Within vdW-DF, a neutral interstitial hydrogen atom (H_i) in orthorhombic Nb4Mn3Fe [Pmmm] (32-atom cell) is found to have a density of states N(E) averaged over approximately E_F ± 0.4 eV of 0.679 states/eV per atom, a spin polarization near the Fermi level of 22.57 %, a total spin moment per cell of 4.313 μ_B and a largest single-site spin moment (m_max) of 1.294 μ_B.

A tungsten dopant on a molybdenum site (W_Mo) in monoclinic Nb4MoSi3 [C2/c] (1 in 4) was studied in HSE06, where its density of states N(E) averaged over approximately E_F ± 0.4 eV equals 0.459 states/eV per atom.

tetragonal CaAu4Al8 [I4/mmm] was studied in LDA, where its density of states N(E) averaged over approximately E_F ± 0.4 eV equals 0.305 states/eV per atom.

Within HSE06, tetragonal Nb2CuSn [P4/mmm] is found to have a density of states N(E) averaged over approximately E_F ± 0.4 eV of 0.342 states/eV per atom.